First-principles data

AuSb (Fm-3m)
functional: r²SCAN
450 nm reflectance: 82 %
550 nm reflectance: 73 %
633 nm reflectance: 79 %
650 nm reflectance: 80 %

Au2Y2Zn3 (#12)
functional: r²SCAN
450 nm reflectance: 53 %
550 nm reflectance: 59 %
633 nm reflectance: 65 %
650 nm reflectance: 66 %

CaPt2InGe (P4/nmm)
functional: r²SCAN
450 nm reflectance: 41 %
550 nm reflectance: 61 %
633 nm reflectance: 66 %
650 nm reflectance: 64 %

B4Ta3W (#6)
functional: r²SCAN
450 nm reflectance: 47 %
550 nm reflectance: 51 %
633 nm reflectance: 53 %
650 nm reflectance: 54 %

CaGa2Rh2 (#139)
functional: r²SCAN
450 nm reflectance: 51 %
550 nm reflectance: 54 %
633 nm reflectance: 57 %
650 nm reflectance: 59 %

Mg6ZnAl2 (P-62m)
functional: r²SCAN
450 nm reflectance: 85 %
550 nm reflectance: 83 %
633 nm reflectance: 83 %
650 nm reflectance: 83 %

Ir5Mg (#155)
functional: r²SCAN
450 nm reflectance: 64 %
550 nm reflectance: 64 %
633 nm reflectance: 63 %
650 nm reflectance: 64 %

Mg3Sc (#221)
functional: r²SCAN
450 nm reflectance: 55 %
550 nm reflectance: 48 %
633 nm reflectance: 53 %
650 nm reflectance: 56 %